Computed values

MoSi₂ (moly disilicide) (space group #139), beryllium on the silicon site (Be_Si) by DFT (r2SCAN) -> magnetic moment of Be 0 μB, relaxation volume -2.8 Å³, shortest Be-Si distance 2.46 Å, shortest Be-Mo distance 2.62 Å
added Be atom in a-Ru₈₀P₂₀, seeded in the largest open-volume sites and relaxed, site-averaged by DFT (r2SCAN) (remark: a learned potential made the glass) -> magnetic moment of Be (at the easiest hop's saddle) 0 μB, distance from Be to its nearest atom (at the easiest hop's saddle) 2.14 Å